Calculated properties

- O-for-N substitution at a threefold N bonded to two Ga and one Al, close to the interface between Si₃N₄ and the polar faces of Al₀.₂₅Ga₀.₇₅N, 1.1 Å into the Al0.25Ga0.75N from interface 2, the N face, (000-1), of Al0.25Ga0.75N against Si3N4: DFT (r2SCAN) (remark: one site in one model; not checked against measurements) passivation reaction energy (exothermic negative), exchanging atoms with O₂ and N₂ gas molecules, Fermi level at mid-gap of Al₀.₂₅Ga₀.₇₅N -4.03 eV
- O-for-N substitution at a threefold N bonded to two Si and one Ga, close to the interface between Si₃N₄ and the polar faces of GaN, 1.4 Å into the amorphous Si3N4 from interface 1, the Ga face, (0001), of GaN against Si3N4: HISS (remark: one site in one model; the defect moves or rebonds away from this site; not checked against measurements) passivation reaction energy (exothermic negative), exchanging atoms with O₂ and N₂ gas molecules, Fermi level at mid-gap of GaN -3.29 eV